DFT results

* Hf2SnB2 (P-6m2): DFT-r2SCAN volume per atom 14.6 Å³/atom
* hexagonal CaPd3Si2 (#191): DFT-PBEsol magnetic moment 0.00 μB per atom
* cubic double perovskite Sr2GaSbO6: DFT-HSE06 magnetic moment 0.00 μB per atom
* cubic Sr3WP4 (#217): DFT-PBE magnetic moment 0.00 μB per atom
* orthorhombic RbHTe (#26): DD-RSH-CAM with spin-orbit coupling theoretical difference between the lowest direct and fundamental band gaps (E_dir − E_g) in DD-RSH-CAM 0.00 eV
* NaHfOsH6 (F-43m): DFT-r2SCAN formation energy -0.27 eV per atom
* beta-NaS (P63/mmc): r2SCAN+rVV10 magnetic moment 0.00 μB per atom
* tetragonal CoPdBe2 (#123): isotropic Eliashberg theory in PBEsol isotropic Eliashberg T_c 0.0 K
* chalcopyrite LiInS2 (I-42d): DFT-r2SCAN formation energy -1.13 eV per atom
* tetragonal CsPoF5 (#99): DFT-r2SCAN formation energy -2.55 eV per atom
* tetragonal NaHgCl (#129): r2SCAN+rVV10 transparency bandwidth above the lowest plasmon energy 0.00 eV, width of the spectral range with hyperbolic behavior 1.39 eV, chroma √(a*² + b*²) 4, L* value 73, a* -4, colour coordinate b* -2
* rhombohedral LiAgBr2 (#166), temperature: 300: PET-OMAD, anharmonic (SCPH), static frequency at 300 K (on a structure that the potential relaxed and DFT didn't) lowest static optical phonon frequency at Γ (SCPH, ML potential, 300 K) 48 cm^-1
* monoclinic Cu2SiTe2S (#9): r2SCAN+rVV10 density 5.46 g/cm³, energy above the convex hull of competing phases 97 meV/atom, cohesive energy (E_coh) 3.70 eV per atom
* rhombohedral GaBP2 (#160): DFT-HSE06 theoretical minimum direct energy gap 2.05 eV
* rhombohedral Ba2As (#166): phonons alone in r2SCAN, at 300 K mean free path of conduction electrons at 300 K with the r2SCAN meta-GGA 24.0 nm
* monoclinic Rb2(CO2)2(C2O4) (#12): DFT-HSE06 theoretical minimum direct energy gap 4.81 eV, density 2.23 g/cm³